Crystal & Space group & System & Method & Remark & Result \\
\hline
amorphous InGaZnO_x (In/Ga/Zn molar ratio 3/1/1) & - & Ga atom (bonded to 4 O; 3.37 Å from the defect) at an O vacancy holding one H (charge -1; as H on metal; the missing O was bonded to 2 In and 2 Zn; nearest metals Zn at 2.0 Å, In at 2.3 Å, In at 2.4 Å, Ga at 2.5 Å and Zn at 2.6 Å) & r2SCAN & such values missed their lab check; a learned potential made the glass; it may ionize in a larger cell; metals trap two of the electrons, and in HSE06 such forms are almost never as stable as charge +1; the sign means little, as η is near 1 & quadrupole coupling C_Q of ⁷¹Ga 18.2 MHz; field-gradient asymmetry η 0.91 \\
the reaction CH3O* → CH3* + O* on Rh(211) & - & - & RPBE//rev-vdW-DF2 & - & activation barrier from the adsorbed reactant 1.50 eV \\
N dangling bond (backed by two Si) near the interface of SiO2 on Si3N4 (model 2) & - & 5.1 angstroms inside the Si3N4 (amorphous) from interface 1 & HSE06 & one site in one model; this method missed its lab check & vertical level above valence band of amorphous Si3N4 (charge 0 to -1) 2.25 eV; relaxation energy after the vertical transition (charge 0 to -1) 1.16 eV; vertical level above valence band of amorphous Si3N4 (charge -1 to 0) 0.06 eV; relaxation energy after the vertical transition (charge -1 to 0) 1.03 eV; mass-weighted displacement ΔQ between the charge states (0/-1) 2.6 amu^½ Å \\
gaseous TiMeF3⁻ & - & doublet, anion of: trifluoro(methyl)titanium & ωB97X-D3(BJ) & - & lowest Hirshfeld spin population on one F atom 0.02; highest Hirshfeld spin population on one F atom 0.03 \\
subsurface O interstitial at the Al-terminated Al3Ta(110) surface & - & least tightly bound of 3 adsorbed O per cell (4.3 per nm²), incorporated at its most favorable site 2.15 to 5 Å into the slab, with the others kept on the surface & BEEF-vdW on rescaled rev-vdW-DF2 geometries & the same calculation in rev-vdW-DF2 missed its lab check on pure metals & energy relative to O on the surface 2.75 eV \\
wurtzite GaN doped with 33.3% Y on the cation sites & - & (0001) film, -3% biaxial strain, Ga32Y16N48 SQS cell, homogeneous polarization switching via the h-BN-like structure & PBEsol & not checked against measurements & switching barrier 410.0 meV per formula unit; energy of the reversed state relative to the start, with the dopants left in place 2.6 meV per formula unit \\
the reaction CH3N(CH2)NH2* → CH3NCH2* + NH2* on Mo/N-terminated β-Mo2N(001) & - & - & RPBE//rev-vdW-DF2 & - & activation barrier from the adsorbed reactant 0.29 eV \\
β-Si3N4 & P63/m & B on Si's site next to C on N's site, charge +1, spin 1/2, on the N site with 3 Si at a mean 1.73 Å, about C1 symmetry, nucleus: Si with 3 N at 1.71 to 1.73 Å and 1 C at 1.88 Å, 1.88 Å from the atom with the most spin & DD-PBE0 on HSE06 geometries & the isotropic part lacks core polarization & isotropic ²⁹Si hyperfine coupling a 26.3 MHz; axial ²⁹Si hyperfine coupling b (A∥ = a + 2b) -1.92 MHz \\
amorphous InGaZnO_x (In/Ga/Zn molar ratio 5/1/3) & - & In atom (bonded to 6 O; 2.60 Å from the defect) at interstitial H (charge +1; as a hydroxyl; nearest metals Zn at 2.3 Å, Zn at 2.6 Å, In at 2.6 Å, In at 2.6 Å and Ga at 2.8 Å) & LAK on r2SCAN geometries & such values missed their lab check, which had only other elements; a learned potential made the glass & quadrupole coupling C_Q of ¹¹⁵In 127 MHz \\
the gas-phase dissociative electron attachment e⁻ + La(OMe)3 → La(OMe)2 + OCH3⁻ & - & - & ωB97M-V//ωB97X-D3(BJ) & not checked against measurements & thermochemical threshold energy at 0 K 3.20 eV \\
gaseous MgMeCl⁻ & - & doublet, anion of: chloro(methyl)magnesium & ωB97X-D3(BJ) & - & zero-point energy 0.936 eV; lowest harmonic wavenumber 29 cm-1; highest harmonic wavenumber 3082 cm-1 \\
4-layer-thick WSe2 nanosheet with an AbA BcB CaC AcA stacking pattern & - & sites labeled bottom to top, uppercase for anions and lowercase for cations & optB86b-vdW & not checked against measurements & mean electrostatic potential at layer 2's atoms minus layer 1's (from the bottom) -41.0 mV; mean electrostatic potential at layer 3's atoms minus layer 2's (from the bottom) -50.0 mV; mean electrostatic potential at layer 4's atoms minus layer 3's (from the bottom) -9.8 mV \\
amorphous In-Ga-Zn oxide (In:Ga:Zn = 4:2:3) & - & O atom (bonded to 1 In, 2 Ga and 1 Zn at 1.96 to 2.40 Å), defect-free, quenched sample 5 & r2SCAN & such values missed their lab check; a learned potential made the glass & quadrupole coupling C_Q of ¹⁷O -2.16 MHz; field-gradient asymmetry η 0.71 \\
second saddle point along the reaction path for Si–O bond rupture by HCl in water-solvated Si(OSiH3)2F-OSiH3 (cluster model for SiO2) & - & 3 further explicit waters, etchant at 1 mol/L, its parts already together, associative path; at this point: Si-O breaks and H transfer & ωB97M-V/SMD//B3LYP-D4 & - & Si-O Wiberg bond order (bond to the leaving group) 0.20; intrinsic atomic orbital charge on the central Si 1.81 e; intrinsic atomic orbital charge on the leaving O -0.87 e \\
non-resonant production of the fragment ion pair Zn⁺ + NH2⁻ by electron impact on gaseous Zn(NH2) & - & - & ωB97M-V//ωB97X-D3(BJ) & not checked against measurements & thermochemical threshold energy at 0 K 9.77 eV \\
MoO2Cl2 adsorbed on AlN(0001), with NH2 on three in four of the top Al atoms and NH3 on the rest & - & coverage 1.00 per nm², intact & ωB97M-V//r2SCAN+rVV10 & not checked against measurements; the slab has an unscreened polarization field & adsorption energy (negative if bound) -0.60 eV \\
the transition state of the gas-phase silylation NbI5 + SiH4 → Nb(SiH3)I4 + HI & - & singlet path & ωB97X-D3(BJ) & - & magnitude of the imaginary frequency 51 cm-1; total Hirshfeld charge on the first reactant's atoms 0.10 e \\
aqueous [ReO3(OH)(H2O)] & - & distorted trigonal bipyramidal, singlet & ωB97M-V/SMD//B3LYP-D4 with no outer waters & - & intrinsic atomic orbital charge on Re 2.25 e; mean intrinsic atomic orbital charge per oxo ligand -0.67 e; intrinsic atomic orbital charge on the hydroxide ligand -0.37 e; intrinsic atomic orbital charge on the water ligand 0.12 e; intrinsic atomic orbital charge on the most positive H 0.437 e \\
LiIr3 & Imm2 & relaxed using the r2SCAN functional, a the shortest axis and b the longest & LAK & - & ballistic conductance per area (across the (001) plane) 0.819 ×10¹⁵ S/m²; ballistic conductance per area (across the (100) plane) 1.15 ×10¹⁵ S/m²; ballistic conductance per area (across the (010) plane) 0.696 ×10¹⁵ S/m²; ballistic conductance per area (across the (110) plane) 1.14 ×10¹⁵ S/m²; ballistic conductance per area (across the (101) plane) 1.08 ×10¹⁵ S/m²; ballistic conductance per area (across the (011) plane) 0.825 ×10¹⁵ S/m² \\
the hcp Ru(0001) / P-3m1 Pt2Al3(11-20) junction & - & listed from the bottom up, matched at 12:2 surface cells, strained by up to 2.1%, close-packed rows parallel & LAK + Landauer transport & the same calculation in r2SCAN missed its lab check on sharp joins of pure metals; an idealized interface & specific resistance 2.38 fΩ m²; mean electron reflection probability (incident from the lower Ru) 84.0 %; mean electron reflection probability (incident from the upper Pt2Al3) 44.3 %; Landauer conductance per area 0.2690 ×10¹⁵ S/m² \\
bare TiN(100) & - & ordered monolayer of the phosphonic acid C6H7O3P (R-PO(OH)2 → RPO3H* + ½ H2, R = phenyl), 3.74 molecules per nm², 1 per cell & rev-vdW-DF2 & - & mean number of bonds to the surface 2 per molecule; mean bond length from the molecule's O to the surface's Ti 2.08 Å \\
OH⁻ attack on cluster-modeled low-k organosilicate (Si(OH)3-CH3) in water with Si-C bond rupture & - & associative attack at 1 molar etchant, with 3 more water molecules included explicitly & LC-ωPBE-D3(BJ)/SMD//B3LYP-D4 & this method missed its lab check & Gibbs energy of the reactant complex relative to the separated reactants (25 °C) 7.7 kJ/mol; Gibbs energy of the first transition state relative to the separated reactants (Si-O forms, 25 °C) 60.3 kJ/mol; Gibbs energy of the intermediate relative to the separated reactants (adduct, 25 °C) 45.3 kJ/mol; Gibbs energy of the second transition state relative to the separated reactants (Si-C breaks and H transfer, 25 °C) 142.1 kJ/mol; Gibbs energy of the product complex relative to the separated reactants (25 °C) -92.5 kJ/mol \\
intact Zn–O bond near the amorphous HfO2/amorphous InGaZnO4 interface & - & 0.4 Å into the amorphous HfO2 from interface 1, total charge 0, reaction: Zn-O + H2 → Zn-H + H-O & RPBE & one path at one site in one model; the products have a lower arrangement; not checked against measurements & energy of the final state relative to the neutral site alone and H2 in the gas 2.21 eV \\
gas-phase reaction CH3CH(CH3)NCCH2 → CH3CHCH2 + CH2CNH & - & - & transition-state theory on r2SCAN-D4//ωB97M-V with Lindemann falloff & the same calculation in ωB97M-V missed its lab check on main-group rates & log10 of the rate constant in s⁻¹ (300 °C, in 100 Pa of N2) -7.4 \\